First-principles data

ordered Mo$_{0.5}$W$_{0.5}$Co$_{2}$Ni (No. 65), +2.4% biaxial strain parallel to (010) / HSE12+SOC / calculated E$_{gap}$ 0.00 eV
intermetallic HfFe$_{4}$Al$_{8}$ (No. 139) / HSE06 / calculated E$_{gap}$ 0.00 eV
La3NbO7 (Pnma), +1.2% biaxial strain in the (100) plane / PBEsol / calculated E$_{gap}$ 3.04 eV [measured: unstrained La3NbO7 (phase not stated): band gap 3.9 eV (powder)]
intermetallic SrMg$_{2}$Hg$_{2}$ (No. 139), +2.4% biaxial strain parallel to (100) / HSE06 / calculated E$_{gap}$ 0.00 eV